Within PBEsol on HSE06 geometries, an N dangling bond (backed by two Ga and one Al) with O in place of the N (charge 0; 1.1 Å into the Al0.25Ga0.75N from the interface at the N face (000-1) of Al0.25Ga0.75N; nearest its centre are O at 0.0 Å, Al at 1.8 Å and Ga at 1.9 Å) in a stack of slab of Al0.25Ga0.75N with SiO2-covered polar faces (remark: atoms' shifts narrowly missed their lab check; one small model of the interface) is found to have an O 1s ΔBE due to the defect (initial state, single atom, r = 3.1 Å from the defect centre) of -0.15 eV, a mean initial-state N 1s core-electron binding energy shift (ΔCEBE) induced by the defect on 4 atoms lying 3.2 Å from its centre of 0.11 eV and an O 1s ΔBE due to the defect (initial state, single atom, r = 3.4 Å from the defect centre) of -0.09 eV.
Within DFT (r2SCAN), V_O with 2 added H near the a-La2O3/a-SiO2 interface (6.0 Å into the a-SiO2 from interface 1) (remark: one site in one model; one charge is only metastable; the same calculation in HSE06 missed its lab check) is found to have a +1/0 CTL referenced to the VBM of amorphous La2O3 of -1.64 eV.
Sn–O bond cleavage in Sn(CH3)(OH)2-OSn(OH)2CH3 (tin-oxo photoresist cluster model) by H3PO4 in aqueous solution (plus 3 explicit H2O, etchant conc. 1 M, route beginning with attachment of the incoming group to the metal) was studied in PBE0-D3(BJ)/SMD//B3LYP-D4 (remark: this method missed its lab check; a deeper minimum may come first, from which it would be higher; rough, as its top isn't a saddle; the metal has fewer neighbors than in many solids, so may react far more easily than its film; the metal may hold too few waters; ωB97M-V's barriers on metals are below measured ones; forms with a further bridge, which can be much lower, were left out), where its ΔG‡(25 °C, largest rise from reactants or any earlier minimum) equals 33.4 kJ/mol and its log10 of the reaction rate per bond in 1/s from the Eyring equation at 25 °C with 1 M etchant equals 6.9.
A substitutional scandium impurity at the yttrium site in YAG (Al5Y3O12) was studied in DFT (r2SCAN), where its no. of unpaired e⁻ (charge +1) equals 1, its no. of unpaired e⁻ (charge 0) equals 0.0, its no. of unpaired e⁻ (charge -1) equals 1 and its m_loc(Sc), q = -1, PAW-sphere projection equals 0.51 μB.